DFT results

Within DFT-LDA, hexagonal MgCo6P4 (space group P-6m2) (uniaxial strain ε = +1% along [0001]) is found to have a calculated band gap of 0.00 eV.
trigonal InGa2N2As (space group P3m1) was studied in r2SCAN+D3(BJ), where its calculated band gap equals 0.00 eV.
monoclinic Na3PS2Se2 (space group Cc) (Cc atomic arrangement) was studied in HSEsol (remark: doubtful: the cells may differ in a second way, such as a distortion that only some of them made, so their differences needn't come from the stated change), where its calculated band gap equals 2.46 eV.
Within AM05, orthorhombic RhNiCuAl3 (space group Amm2) is found to have a calculated band gap of 0.00 eV.
trigonal Ga2CS (space group P3m1) (+2% isotropic strain within the (0001) plane) was studied in DFT (PBE) (remark: doubtful), where its calculated band gap equals 0.94 eV.
Ge2ScSbTe5 (space group Cm) was studied in rSCAN, where its calculated band gap equals 0.40 eV.
tetragonal NaMgAs (space group P4/nmm) (-1.2% isotropic strain within the (001) plane) was studied in PBE0@PBE, where its calculated band gap equals 2.33 eV.
rhombohedral Sn3Ge7 (space group R3m) (+2.25% isotropic strain within the (0001) plane) was studied in r2SCAN+rVV10, where its calculated band gap equals 0.00 eV.
Within DFT (PBEsol), orthorhombic Zr2SiGe (space group Pmn2_1) (-3% isotropic strain within the (001) plane) is found to have a calculated band gap of 0.00 eV.
Within DFT-LDA, trigonal Ga2AlSb3 (space group P3m1) is found to have a calculated band gap of 0.34 eV.
Within DFT (PBE), tetragonal Co6ZnGeC2 (space group P4/mmm) (+1.6% isotropic strain within the (001) plane) is found to have a calculated band gap of 0.00 eV.
Within DFT (PBEsol), a 2D sheet of Bi4TeSe5 is found to have a calculated band gap of 0.79 eV.